First-principles data

substitutional F at the O site in an amorphous HfO<sub>2</sub> stack between TiN(001) electrodes, site in the amorphous HfO<sub>2</sub> film with 3 Hf bonds, 4.5 Å from the electrode's outermost plane at interface 1, 8.6×10¹³ cm⁻² by LAK (remark: one site in one model) -> formal charge state of the defect at the electrode's E<sub>F</sub> 1 e, defect-induced gain in Bader electrons of the electrode 0.52, q<sub>B</sub>(F), the net Bader charge -0.81 e